Formula & System & Method & Remark & Core-level Ga 2p binding-energy shift (relative to its element's mean in the defect-free film) [eV] \\
\hline
low-density non-crystalline InGaZnO$_{4}$ (mass density 5.24 g/cm³) & Ga atom (neighbours O at 1.79, 1.81, 1.85 and 1.86 Å; nearest metal In at 2.88 Å), pristine structure from quench run 6 & HSE06 ΔSCF on r2SCAN geometries & not checked against measurements; a learned potential made the glass & -0.33 \\